| compound | space group | theory | remark | result |
|---|---|---|---|---|
| Ag3Si | Pmm2 | mBEEF | doubtful: it includes the strain energy of another functional's geometry | formation energy 0.24 eV/atom |
| In<sub>3</sub>BN<sub>4</sub> | P-43m | sX-LDA | - | calculated smallest direct gap 0.984 eV |
| NaCl | P42/mnm | r²SCAN | - | highest zone-centre vibration of the computed cell 223.9 cm⁻¹ |
| TiCoNiAl<sub>3</sub> | I4/mmm | r²SCAN | - | volume 13.1 Å³/atom |